Within DFT-HSE06, a defect pair of a N monovacancy and a substitutional Be impurity at the B site (V_N–Be_B) in h-BN (at the measured lattice, charge -1, spin 1/2, about C2v symmetry, nucleus: B with 3 N at 1.40 to 1.46 Å, 2.59 Å from the atom with the most spin, mean of 2 alike) (remark: in a test radical the isotropic part was over 25% off the all-electron value) is found to have a principal ¹¹B hyperfine coupling constant of smallest magnitude of -0.16 MHz, a middle ¹¹B hyperfine tensor eigenvalue (ordered by magnitude) of 1.07 MHz, a principal ¹¹B hyperfine coupling constant with the largest absolute value of 4.32 MHz and a part of the ¹¹B hyperfine constant a_iso due to core-electron spin polarization of -2.32 MHz.